Calculated properties

Calculations on BOC(CH3)(CHC(CH3)(O)) adsorbed on Ru(10-11) with rev-vdW-DF2 (remark: this method missed its lab check) yield a formation energy referenced to gas-phase BH3, H2O, CH4 and H2 of 0.84 eV.